Simulation summary

At the PBE0-D3(BJ)//ωB97X-D3(BJ) level, the gas-phase dissociative ionization e⁻ + MoCpF2 → MoF2 + Cp⁺ + 2 e⁻ (remark: not checked against measurements; a ground state's spin is unsure) shows a thermochemical threshold energy at 0 K of 11.78 eV.
At the PBE0-D3(BJ)//ωB97X-D3(BJ) level, the gas-phase ion-pair dissociation e⁻ + IrCl(CO)2 → Ir(CO)2⁺ + Cl⁻ + e⁻ (remark: not checked against measurements; a ground state's spin is unsure) shows a thermochemical threshold energy at 0 K of 8.93 eV.
At the ωB97M-V//ωB97X-D3(BJ) level, the gas-phase dissociative ionization e⁻ + YCp3 → YCp2⁺ + Cp + 2 e⁻ (remark: not checked against measurements) shows a thermochemical threshold energy at 0 K of 8.84 eV.
At the B2GP-PLYP-D3(BJ)//ωB97X-D3(BJ) level, the gas-phase reaction e + HfF4(OH2) → H2O⁺ + HfF4 + 2e (remark: not checked against measurements) shows a thermochemical threshold energy at 0 K of 13.24 eV.
According to r2SCAN-D4//ωB97X-D3(BJ), the gas-phase dissociative ionization e⁻ + InMe2I → InMe2⁺ + I + 2 e⁻ (remark: not checked against measurements) has a thermochemical threshold energy at 0 K of 9.05 eV.
According to CCSD(T)//ωB97X-D3(BJ), the gas-phase dissociative electron attachment e⁻ + nPrCOOH → CH2C(O)OH⁻ + C2H5 (parent molecule: butyric acid) (remark: not checked against measurements) has a thermochemical threshold energy at 0 K of 1.88 eV.
At the B2GP-PLYP-D3(BJ)//ωB97X-D3(BJ) level, dissociative electron attachment to gas-phase SbI3 yielding SbI2⁻ + I (remark: not checked against measurements; a ground state's spin is unsure) shows a thermochemical threshold energy at 0 K of 0.00 eV.
At the PBE0-D3(BJ)//ωB97X-D3(BJ) level, the electron-induced heterolysis Co(CO)(NO)(N2) → Co(CO)(N2)⁺ + NO⁻ in the gas phase (remark: not checked against measurements) shows a thermochemical threshold energy at 0 K of 8.22 eV.
According to PBE0-D3(BJ)//ωB97X-D3(BJ), BCl(NH2)⁻ formation through loss of neutral NH2 in DEA to gaseous BCl(NH2)2 (remark: not checked against measurements) has a thermochemical threshold energy at 0 K of 4.87 eV.
At the r2SCAN-D4//ωB97X-D3(BJ) level, the gas-phase ion-pair formation e⁻ + GeMe3(OiPr) → GeMe3⁻ + OiPr⁺ (rearranged) + e⁻ (remark: not checked against measurements) shows a thermochemical threshold energy at 0 K of 8.37 eV.
According to B2GP-PLYP-D3(BJ)//ωB97X-D3(BJ), the gas-phase dissociative ionization e⁻ + CH2NHMe → CH3NHCH⁺ + H + 2 e⁻ (parent molecule: methylaminomethyl radical) (remark: not checked against measurements) has a thermochemical threshold energy at 0 K of 10.73 eV.
At the CCSD(T)//ωB97X-D3(BJ) level, the gas-phase dissociative electron attachment e⁻ + tBuNH2 → tBu⁻ + NH2 (parent molecule: tert-butylamine) (remark: not checked against measurements) shows a thermochemical threshold energy at 0 K of 3.64 eV.